Calculated properties

| Crystal | Symmetry | Method | Result |
|---|---|---|---|
| Cs$_{3}$Ca$_{2}$Br$_{4}$Cl$_{3}$ | Immm | r2SCAN+rVV10 | nearest neighbours (Ca–Cl) 2.68 Å; nearest neighbours (Ca–Br) 2.82 Å; nearest neighbours (Cs–Br) 3.56 Å |
| nickel cobalt vanadium oxide (NiCoV$_{4}$O$_{12}$) | P1 | r2SCAN+U | nearest neighbours (V–O) 1.64 Å; nearest neighbours (Ni–O) 2.02 Å; nearest neighbours (Co–O) 2.03 Å |
| RaCoO2Cl | Cmcm | r2SCAN+U | nearest neighbours (Co–O) 1.83 Å; nearest neighbours (Ra–O) 2.82 Å; nearest neighbours (Ra–Cl) 3.25 Å |
| manganese iron oxide (Mn$_{3}$Fe$_{2}$O$_{8}$) | C2/m | r2SCAN+U | nearest neighbours (Mn–O) 1.86 Å; nearest neighbours (Fe–O) 1.95 Å |
| Tl$_{3}$SeAt | R-3m | r2SCAN+rVV10 | nearest neighbours (Tl–Se) 2.92 Å; nearest neighbours (Tl–At) 3.73 Å |
| Ca-Pd-In compound CaPdIn$_{3}$ | Pnma | r2SCAN meta-GGA | nearest neighbours (Pd–In) 2.68 Å; nearest neighbours (Ca–Pd) 3.24 Å |
| calcium lanthanum nitride (CaLa$_{2}$N$_{2}$) | Immm | r2SCAN meta-GGA | nearest neighbours (La–N) 2.42 Å; nearest neighbours (Ca–N) 2.66 Å |
| La-Ni-Ga compound La$_{2}$Ni$_{3}$Ga$_{2}$ | Cmcm | r2SCAN meta-GGA | nearest neighbours (Ni–Ni) 2.34 Å; nearest neighbours (Ni–Ga) 2.52 Å; nearest neighbours (La–Ni) 2.88 Å |